Simulation summary

Q: What does r2SCAN meta-GGA give for an In atom (bonded to 5 O at 2.05 to 2.31 Å) in amorphous InGaZnO_x (In/Ga/Zn molar ratio 5/1/6) (defect-free, quenched sample 5) (remark: such values missed their lab check, which had only other elements; a learned potential made the glass)?
A: The indium-115 quadrupolar coupling C_Q is -232 MHz and the electric field gradient asymmetry parameter is 0.57.

Task: estimate the HSE06 on r2SCAN geometries result for an In atom (bonded to 6 O at 2.11 to 2.46 Å) in amorphous In-Ga-O with In:Ga = 2:1 (defect-free, quenched sample 4) (remark: such values missed their lab check, which had only other elements; a learned potential made the glass).
Answer: indium-115 quadrupolar coupling C_Q 268 MHz

Task: estimate the LAK on r2SCAN geometries result for an In atom (bonded to 5 O; 3.93 Å from the defect) at interstitial H (charge -1; as H on metal; nearest metals Zn at 1.7 Å, Zn at 1.8 Å, In at 2.9 Å, Zn at 3.0 Å and Zn at 3.2 Å) in amorphous In-Zn oxide (In:Zn = 1:2) (remark: such values missed their lab check, which had only other elements; a learned potential made the glass; usually not the lowest form at this charge; the sign means little, as η is near 1).
Answer: indium-115 quadrupolar coupling C_Q -145 MHz

Q: What does HSE06 on r2SCAN geometries give for an In atom (bonded to 6 O; 2.88 Å from the defect) at interstitial H (charge -1; as a hydroxyl; nearest metals Zn at 2.4 Å, In at 2.6 Å, In at 2.7 Å, Zn at 2.8 Å and In at 2.9 Å) in amorphous In-Zn oxide (In:Zn = 2:1) (remark: such values missed their lab check, which had only other elements; a learned potential made the glass; it may ionize in a larger cell; metals trap two of the electrons, and in HSE06 such forms are almost never as stable as charge +1; includes a lasting rearrangement of the glass)?
A: The indium-115 quadrupolar coupling C_Q is 305 MHz.

Task: estimate the LAK on r2SCAN geometries result for an In atom (bonded to 6 O; 3.79 Å from the defect) at interstitial H (charge -1; as H on metal; nearest metals Zn at 1.6 Å, In at 1.9 Å, Ga at 2.8 Å, In at 2.9 Å and Ga at 3.0 Å) in amorphous InGaZnO_x (In/Ga/Zn molar ratio 4/1/1) (remark: such values missed their lab check, which had only other elements; a learned potential made the glass; usually not the lowest form at this charge; includes a lasting rearrangement of the glass).
Answer: indium-115 quadrupolar coupling C_Q -222 MHz

Q: What does r2SCAN meta-GGA give for an In atom (bonded to 6 O at 2.06 to 2.55 Å) in amorphous In-Zn-O with In:Zn = 1:5 (defect-free, quenched sample 3) (remark: such values missed their lab check, which had only other elements; a learned potential made the glass)?
A: The indium-115 quadrupolar coupling C_Q is 180 MHz and the electric field gradient asymmetry parameter is 0.68.

Task: estimate the r2SCAN meta-GGA result for an In atom (bonded to 5 O and 1 H; to 6 O without the defect; 2.04 Å from the defect) at interstitial H (charge -1; as H on metal; nearest metals In at 1.9 Å, In at 2.0 Å, In at 2.8 Å, In at 3.0 Å and In at 3.3 Å) in amorphous In2O3 (remark: such values missed their lab check, which had only other elements; a learned potential made the glass; usually not the lowest form at this charge).
Answer: indium-115 quadrupolar coupling C_Q -212 MHz and electric field gradient asymmetry parameter 0.83

Q: What does LAK on r2SCAN geometries give for an In atom (with a share of the trapped electrons; neighbours O at 2.08, 2.12, 2.47 and 2.56 Å; nearest metal Zn at 2.54 Å; 1.86 Å from the defect) at an O vacancy holding one H (charge -1; as H on metal; the missing O was bonded to 1 In and 2 Zn; nearest metals Zn at 1.7 Å, In at 1.9 Å, Zn at 2.0 Å, Zn at 3.1 Å and Zn at 3.4 Å) in amorphous In-Zn-O with In:Zn = 1:1 (remark: such values missed their lab check, which had only other elements; a learned potential made the glass; it may ionize in a larger cell; metals trap two of the electrons, and in HSE06 such forms are almost never as stable as charge +1)?
A: The indium-115 quadrupolar coupling C_Q is -457 MHz and the electric field gradient asymmetry parameter is 0.74.

Q: What does r2SCAN meta-GGA give for an In atom (bonded to 5 O; 3.26 Å from the defect) at an O vacancy with one H 2.7 Å away (charge -1; as H on metal; the missing O was bonded to 2 In and 1 Ga; the metals nearest to the vacant site are In at 1.5 Å, Ga at 1.7 Å, In at 2.9 Å, Zn at 3.2 Å and In at 3.3 Å) in amorphous InGaZnO_x (In/Ga/Zn molar ratio 3/1/1) (remark: such values missed their lab check, which had only other elements; a learned potential made the glass; metals trap two of the electrons, and in HSE06 such forms are almost never as stable as charge +1; includes a lasting rearrangement of the glass)?
A: The indium-115 quadrupolar coupling C_Q is -213 MHz and the electric field gradient asymmetry parameter is 0.77.

Task: estimate the LAK on r2SCAN geometries result for an In atom (bonded to 6 O; 3.12 Å from the defect) at interstitial H (charge +1; as a hydroxyl; nearest metals Ga at 2.4 Å, In at 2.6 Å, In at 2.7 Å, In at 2.8 Å and In at 3.1 Å) in amorphous In-Ga oxide (In:Ga = 3:1) (remark: such values missed their lab check, which had only other elements; a learned potential made the glass).
Answer: indium-115 quadrupolar coupling C_Q -211 MHz

Q: What does r2SCAN meta-GGA give for an In atom (bonded to 4 O at 2.07 to 2.11 Å) in amorphous In-Ga-Zn oxide (In:Ga:Zn = 3:2:1) (defect-free, quenched sample 5) (remark: such values missed their lab check, which had only other elements; a learned potential made the glass)?
A: The indium-115 quadrupolar coupling C_Q is -274 MHz and the electric field gradient asymmetry parameter is 0.47.

Task: estimate the HSE06 on r2SCAN geometries result for an In atom (bonded to 5 O; 3.83 Å from the defect) at an O vacancy with one H 2.5 Å away (charge -1; as H on metal; the missing O was bonded to 2 In and 1 Ga; the metals nearest to the vacant site are In at 1.4 Å, Ga at 1.6 Å, In at 2.2 Å, In at 3.2 Å and In at 3.5 Å) in amorphous InGaZnO_x (In/Ga/Zn molar ratio 10/1/1) (remark: such values missed their lab check, which had only other elements; a learned potential made the glass; metals trap two of the electrons, and in HSE06 such forms are almost never as stable as charge +1).
Answer: indium-115 quadrupolar coupling C_Q 195 MHz

Q: What does HSE06 on r2SCAN geometries give for an In atom (bonded to 4 O and 1 H; to 5 O without the defect; 1.84 Å from the defect) at an O vacancy holding one H (charge +1; as H on metal; the missing O was bonded to 1 In and 2 Ga; nearest metals Ga at 1.6 Å, In at 2.1 Å, Ga at 2.1 Å, In at 3.5 Å and Ga at 3.7 Å) in amorphous In-Ga oxide (In:Ga = 1:1) (remark: such values missed their lab check, which had only other elements; a learned potential made the glass)?
A: The indium-115 quadrupolar coupling C_Q is 258 MHz.

Q: What does HSE06 on r2SCAN geometries give for an In atom (bonded to 5 O; to 6 O without the defect; 2.33 Å from the defect) at an O vacancy (charge 0; the missing O was bonded to 1 In and 2 Ga; nearest metals Ga at 1.6 Å, Ga at 1.6 Å, In at 2.3 Å, Ga at 3.5 Å and Ga at 3.8 Å) in amorphous InGaZnO_x (In/Ga/Zn molar ratio 2/3/1) (remark: such values missed their lab check, which had only other elements; a learned potential made the glass; the sign means little, as η is near 1)?
A: The indium-115 quadrupolar coupling C_Q is 154 MHz.

Q: What does r2SCAN meta-GGA give for an In atom (bonded to 5 O; to 6 O without the defect; 2.77 Å from the defect) at an O vacancy (charge +2; the missing O was bonded to 2 In, 1 Ga and 1 Zn; nearest metals In at 2.3 Å, Zn at 2.5 Å, Ga at 2.8 Å, In at 2.8 Å and Ga at 3.0 Å) in amorphous InGaZnO_x (In/Ga/Zn molar ratio 1/1/2) (remark: such values missed their lab check, which had only other elements; a learned potential made the glass)?
A: The indium-115 quadrupolar coupling C_Q is 365 MHz and the electric field gradient asymmetry parameter is 0.36.

Task: estimate the r2SCAN meta-GGA result for an In atom (bonded to 6 O; 3.82 Å from the defect) at an O vacancy holding two H (charge 0; as two H on metals; the missing O was bonded to 2 In and 2 Zn; nearest metals In at 2.0 Å, Zn at 2.1 Å, Zn at 2.2 Å, In at 2.9 Å and Ga at 3.1 Å) in amorphous In-Ga-Zn oxide (In:Ga:Zn = 1:1:4) (remark: such values missed their lab check, which had only other elements; a learned potential made the glass).
Answer: indium-115 quadrupolar coupling C_Q -184 MHz and electric field gradient asymmetry parameter 0.88

Q: What does HSE06 on r2SCAN geometries give for an In atom (bonded to 6 O; 3.97 Å from the defect) at an O vacancy holding one H (charge +1; as H on metal; the missing O was bonded to 3 In and 1 Zn; nearest metals In at 2.1 Å, In at 2.2 Å, In at 2.6 Å, Zn at 3.3 Å and In at 3.4 Å) in amorphous In-Zn-O with In:Zn = 5:1 (remark: such values missed their lab check, which had only other elements; a learned potential made the glass)?
A: The indium-115 quadrupolar coupling C_Q is -324 MHz.

Q: What does HSE06 on r2SCAN geometries give for an In atom (bonded to 6 O; 3.95 Å from the defect) at an O vacancy holding two H (charge 0; as two H on metals; the missing O was bonded to 1 In, 2 Ga and 1 Zn; nearest metals Ga at 1.7 Å, Zn at 1.8 Å, In at 2.2 Å, Ga at 3.1 Å and In at 3.7 Å) in amorphous InGaZnO_x (In/Ga/Zn molar ratio 2/1/1) (remark: such values missed their lab check, which had only other elements; a learned potential made the glass)?
A: The indium-115 quadrupolar coupling C_Q is 134 MHz.

Q: What does LAK on r2SCAN geometries give for an In atom (bonded to 4 O; 3.44 Å from the defect) at interstitial H (charge -1; as H on metal; nearest metals Zn at 1.9 Å, In at 1.9 Å, Zn at 2.1 Å, Zn at 2.2 Å and In at 3.4 Å) in amorphous InGaZnO_x (In/Ga/Zn molar ratio 2/1/3) (remark: such values missed their lab check, which had only other elements; a learned potential made the glass; usually not the lowest form at this charge; includes a lasting rearrangement of the glass)?
A: The indium-115 quadrupolar coupling C_Q is -281 MHz.

Task: estimate the HSE06 on r2SCAN geometries result for an In atom (bonded to 6 O at 2.07 to 2.33 Å) in amorphous In-Ga-O with In:Ga = 1:5 (defect-free, quenched sample 4) (remark: such values missed their lab check, which had only other elements; a learned potential made the glass; the sign means little, as η is near 1).
Answer: indium-115 quadrupolar coupling C_Q 199 MHz

Task: estimate the HSE06 on r2SCAN geometries result for an In atom (bonded to 6 O; to 5 O without the defect; 3.86 Å from the defect) at an O vacancy holding one H (charge +1; as H on metal; the missing O was bonded to 1 In and 2 Zn; nearest metals Zn at 1.9 Å, In at 1.9 Å, Zn at 1.9 Å, Ga at 3.5 Å and Ga at 3.7 Å) in amorphous In-Ga-Zn oxide (In:Ga:Zn = 1:2:1) (remark: such values missed their lab check, which had only other elements; a learned potential made the glass; includes a lasting rearrangement of the glass).
Answer: indium-115 quadrupolar coupling C_Q 197 MHz

Q: What does r2SCAN meta-GGA give for an In atom (bonded to 6 O; to 5 O without the defect; 2.75 Å from the defect) at interstitial H (charge -1; as a hydroxyl; nearest metals Zn at 2.4 Å, Zn at 2.7 Å, Zn at 2.7 Å, In at 2.8 Å and In at 2.9 Å) in amorphous In-Zn-O with In:Zn = 1:3 (remark: such values missed their lab check, which had only other elements; a learned potential made the glass; it may ionize in a larger cell; metals trap two of the electrons, and in HSE06 such forms are almost never as stable as charge +1; includes a lasting rearrangement of the glass)?
A: The indium-115 quadrupolar coupling C_Q is 94 MHz and the electric field gradient asymmetry parameter is 0.89.

Q: What does HSE06 on r2SCAN geometries give for an In atom (with a share of the trapped electrons; neighbours O at 2.09, 2.15, 2.29 and 2.33 Å; nearest metal In at 2.67 Å; 3.69 Å from the defect) at interstitial H (charge -1; as a hydroxyl; nearest metals Ga at 2.4 Å, Zn at 2.4 Å, In at 2.5 Å, In at 2.8 Å and Ga at 3.3 Å) in amorphous InGaZnO₄ cooled from the melt at 3 K/ps (remark: such values missed their lab check, which had only other elements; a learned potential made the glass; it may ionize in a larger cell; metals trap two of the electrons, and in HSE06 such forms are almost never as stable as charge +1; includes a lasting rearrangement of the glass)?
A: The indium-115 quadrupolar coupling C_Q is 390 MHz and the electric field gradient asymmetry parameter is 0.78.

Task: estimate the HSE06 on r2SCAN geometries result for an In atom (bonded to 6 O; 2.61 Å from the defect) at interstitial H (charge -1; as a hydroxyl; nearest metals In at 2.5 Å, In at 2.5 Å, Zn at 2.5 Å, In at 2.6 Å and In at 2.7 Å) in amorphous InGaZnO_x (In/Ga/Zn molar ratio 5/1/3) (remark: such values missed their lab check, which had only other elements; a learned potential made the glass; it may ionize in a larger cell; metals trap two of the electrons, and in HSE06 such forms are almost never as stable as charge +1; includes a lasting rearrangement of the glass).
Answer: indium-115 quadrupolar coupling C_Q 115 MHz